Simulation summary

When SnGe₂SiO₈ (space group Imm2, No. 44) (at 12 GPa) is calculated with vdW-DF-C09, the effective mass of electrons is 0.28 mₑ. We ran DFT (LDA) on Ge₂ZrSnO₆ (space group P4/mmm, No. 123) and found that its effective mass of electrons is 0.29 mₑ. When GaAlB₂N₄ (space group P3m1, No. 156) is calculated with revPBE, the effective mass of electrons is 0.73 mₑ. We ran DFT (LDA) on Cd₄S₂SeTe (space group Cm, No. 8) (-3% biaxial strain in the (001) plane, other dimensions held) (remark: doubtful: the gap is so narrow that the bands may be inverted) and found that its effective mass of electrons is 0.06 mₑ. When Ga₂Al₂SbAs₃ (space group R3m, No. 160) is calculated with DFT-PBEsol, the effective mass of electrons is 0.04 mₑ. When BaPb₂Sn₃O₉ (space group P4/mmm, No. 123) (+1% biaxial strain in the (001) plane) is calculated with DFT-PBE, the effective mass of electrons is 0.19 mₑ. When rock salt NaH (+2.4% uniaxial strain along [001], other dimensions held) is calculated with TPSS, the effective mass of electrons is 0.49 mₑ. When Al₅B₂P₇ (space group Imm2, No. 44) (+1.5% biaxial strain in the (001) plane) is calculated with mBJ, the effective mass of electrons is 0.41 mₑ.